Simulation summary

DFT (r2SCAN) gives CuTePSe (space group R3m) (in the unit cell of CuTeAsSe) a computed band gap of 0.24 eV. hybrid DFT (HSE06) predicts that Cd₄S₃Se (space group Pm) (under +4.5% shear between [100] and [001]) has a computed band gap of 1.90 eV. hybrid DFT (HSE06) gives V2Re2STe7 (space group P3m1) a computed band gap of 0.00 eV. DFT (r2SCAN) gives Cd₄S₃Te (space group C2/c) a computed band gap of 0.00 eV. revM06 predicts that C5H8Se3 (space group C2/c) has a computed band gap of 4.29 eV. GW (G₀W₀@r2SCAN) predicts that AlNbO4 (space group P21212) (-1% biaxial strain in the (100) plane) has a computed band gap of 3.89 eV. r2SCAN+D4 gives wurtzite GaAs a computed band gap of 1.04 eV. Measurements on GaAs (cubic, F-43m) find a band gap of 1.42 eV (direct). DFT-PBEsol predicts that BaMoS3 (space group Pm-3m) has a computed band gap of 0.00 eV.